First-principles data

- bare Co(0001), surface Co atom (bonded to 9 Co, and to Mg of the adsorbate; 0.1 Å below the adsorbate-free surface's top heavy atom; one of 3 alike) beside intact adsorbed MgCp2, coverage 1.19 per nm²: r2SCAN ΔSCF on r2SCAN+rVV10 geometries (remark: its lab check passed, but had no case like this; partly dissociated, with a bond stretched by over 18%; its calibration, in a metal, may not carry over; at best metastable, as a reacted form is lower; about the mean of a spin-split line) core-level Co 2p3/2 binding energy (from the Fermi level, calibrated to one measured line) 778.35 eV
- bare monoclinic HfO2(-111), Co atom (in C11H10Co2O5; bonded to 5 C and Co) of the adsorbed product of the step CCTBA → CO* + C11H10Co2O5* (CCTBA dissociates at its Co-C bond), coverage 0.76 per nm²: r2SCAN ΔSCF on r2SCAN+rVV10 geometries (remark: its lab check passed, but had no case like this; its calibration, in a metal, may not carry over; the product may have lower forms; less sure for a transition metal in a compound) core-level Co 2p3/2 binding energy (from the vacuum level of the adsorbate-free surface, calibrated to one measured line) 786.18 eV
- bare TiO2 anatase (101) surface, Co atom (bonded to 7 C) of intact adsorbed CoCp(CO)2, 0.86 nm⁻² coverage: r2SCAN ΔSCF on r2SCAN+rVV10 geometries (remark: its lab check passed, but had no case like this; its calibration, in a metal, may not carry over; less sure for a transition metal in a compound) core-level Co 2p3/2 binding energy (from the vacuum level of the adsorbate-free surface, calibrated to one measured line) 786.32 eV
- clean (111) surface of aluminum, Co atom (in C5H5Co; bonded to 5 C, and to 4 Al of the surface) of the adsorbed product of the step Co(C5H5)(CO)* → Co(C5H5)* + CO* (earlier: CoCp(CO)2 dissociates at its bond to CO), 0.91 nm⁻² coverage: r2SCAN ΔSCF on r2SCAN+rVV10 geometries (remark: its lab check passed, but had no case like this; its calibration, in a metal, may not carry over; the product may have lower forms; less sure for a transition metal in a compound) core-level Co 2p3/2 binding energy (from the Fermi level, calibrated to one measured line) 778.51 eV